hexagonal Ti2AlC (0001) on top of cubic PbTiO3 (110) by r2SCAN+rVV10 -> minimum interfacial distance 1.96 angstrom, interface dipole (ID) 1.16 eV
tetragonal Sn (100) on top of hexagonal Be (10-11), fit 4 by r2SCAN+rVV10 -> W_sep 1.43 J/m^2, minimum interfacial distance 2.55 angstrom, ΔΦ (film relative to the substrate) -1.01 eV
cubic VN (100) on top of cubic BaS (100) by r2SCAN+rVV10 (remark: this method failed a lab check: work of separation) -> W_sep 0.616 J/m^2
cubic CoSi (110) on top of cubic AlSb (110) by r2SCAN+rVV10 -> minimum interfacial distance 2.42 angstrom, interface dipole (ID) 0.677 eV
TaN (10-10) (P-6m2) on top of cubic TiN (100) by r2SCAN+rVV10 -> W_sep 3.73 J/m^2, minimum interfacial distance 2.01 angstrom, ΔΦ (film relative to the substrate) 2.61 eV
face-centered cubic Pt (110) on top of hexagonal GaN (11-20), fit 2 by r2SCAN+rVV10 -> minimum interfacial distance 2.07 angstrom, interface dipole (ID) 0.594 eV
body-centered cubic Nb (110) on top of rhombohedral KLaO2 (10-14), fit 3 by r2SCAN+rVV10 -> minimum interfacial distance 2.05 angstrom, interface dipole (ID) 4.30 eV
hexagonal AuSn (0001) on top of t-ZrO2 (101) by r2SCAN+rVV10 -> minimum interfacial distance 2.10 angstrom
Fm-3m Pt(100) on C2/c MgGeO3(110) by r2SCAN+rVV10 (remark: this method failed a lab check: work of separation) -> W_sep 1.03 J/m^2
orthorhombic SrSn (010) on top of face-centered cubic Au (111) by r2SCAN+rVV10 -> W_sep 1.53 J/m^2, minimum interfacial distance 2.88 angstrom, ΔΦ (film relative to the substrate) -3.26 eV
I41/amd YSi2(103) on Fddd BaAu2P4(001) by r2SCAN+rVV10 -> minimum interfacial distance 2.23 angstrom
monoclinic TaSe3 (001) on top of C-type Lu2O3 (100) by r2SCAN+rVV10 (remark: this method failed a lab check: work of separation) -> W_sep 1.03 J/m^2
cubic CsBr (110)/cubic ZnTe (110) interface by r2SCAN+rVV10 with HSE06 band edges -> VBO (film relative to the substrate) -0.928 eV, CBO (film relative to the substrate) 2.60 eV
orthorhombic BaI2 (100) on top of monoclinic AlGa3N4 (010) [wurtzite (11-20)] by r2SCAN+rVV10 -> W_sep 0.508 J/m^2, minimum interfacial distance 2.76 angstrom, interface dipole (ID) 0.154 eV
B1 MgO (100)/cubic ZnAl2O4 (100) interface by r2SCAN+rVV10 with HSE06 band edges -> VBO (film relative to the substrate) 1.63 eV, CBO (film relative to the substrate) 2.28 eV
BaAs2P (C2/m, no. 12) by r²SCAN -> theoretical density 4.90 g/cm3, ΔE vs. competing phases 24 meV/atom, cohesive energy 3.57 eV atom⁻¹
Fm-3m TiC(100) on P63mc AlN(10-10) by r2SCAN+rVV10 (remark: this method failed a lab check: work of separation) -> W_sep 1.56 J/m^2
1L-ZrSe3/1L-Cu2WS4 by r2SCAN+rVV10 with HSE06 band edges (remark: this method failed a lab check: barrier for holes) -> VBO (bottom layer relative to the top layer) -0.526 eV
cubic SrS (100)/tetragonal Ga2AsP (100) [zincblende (110)] interface by r2SCAN+rVV10 with HSE06 band edges -> VBO (film relative to the substrate) -1.32 eV, CBO (film relative to the substrate) 0.335 eV
GaGeTe on WTe2 by r2SCAN+rVV10 -> interlayer binding energy per unit area 14.7 meV/Å², vdW gap width 3.92 angstrom, interfacial dipole shift 0.00891 eV
orthorhombic Cu3Sn (100) on top of cubic PbTe (111) by r2SCAN+rVV10 -> minimum interfacial distance 2.63 angstrom, interface dipole (ID) 0.687 eV
PtGe/BAs (110) stack by r2SCAN with HSE06 band edges (remark: this method failed a lab check: a barrier's change between two contacts on one III–V crystal; this method failed a lab check: a barrier's change between two nitrides or other such compounds on Si or Ge) -> n-SBH 1.50 eV, p-SBH 0.261 eV
hexagonal Ti2AlC (0001) on top of SiC (111)A (F-43m), fit 2 by r2SCAN+rVV10 (remark: this method failed a lab check: work of separation) -> W_sep 5.38 J/m^2
Zn0.5Mg0.5S0.1875Se0.8125/ZnSe on ZnSe(001) by HSE06 + SOC -> CBO (second layer relative to the first layer) -0.182 eV, VBO (first layer relative to the second layer) -0.475 eV, computed band gap Eg of the first layer 2.98 eV, computed band gap Eg of the second layer 2.32 eV